First-principles data

formula; space group; method; B0 [GPa]
Ga5P3Se3; Pmm2; PBEsol; 57
Ba₂ZnIn; P4/mmm; PBEsol; 25
Cd₃Zn₂Se₃STe; Cm; SevenNet-l3i5 (machine-learned potential); 48
Zn₆Se₂Te₃S; P1; r2SCAN; 58